Simulation summary

At the GGA-PBE level, Ta4PtAl11 (C222) (remark: doubtful: it includes the strain energy of another functional's geometry) shows a formation energy from the elements of -0.3 eV per atom.
At the PET-OMat-S (machine-learned potential) level, In2GaSb3 (No. 119) shows a C44 of 26.60 GPa, a polycrystalline Poisson's ratio ν (Hill average) of 0.277, a Vickers hardness (empirical model) of 2.933 GPa, a vL (polycrystal) of 3.428 km s⁻¹, a vt (polycrystal) of 1.903 km s⁻¹ and a Debye temperature from elastic constants of 194.2 K.